We ran HSE06 on an interstitial O atom in Al₃GaP₄ [P-43m, #215] (ordered alloy) and found that its shortest O–P bond length, q = 0 is 1.60 angstrom and its shortest O–Al bond length, q = -2 is 1.84 angstrom.

When a Ga atom (bonded to 4 O at 1.83 to 1.90 Å; 3.0 Å from the defect's centre; 3.5 Å into the amorphous InGaZn4O7 from the interface) at an O vacancy (charge +2; 1.0 Å into the amorphous InGaZn4O7 from the interface) in a stack of amorphous InGaZn₄O₇ with an amorphous Al₂O₃ overlayer is calculated with HSE06 (remark: one small model of the interface; includes a wider rearrangement of the stack), the ground-state IAO charge of Ga is 0.97 e.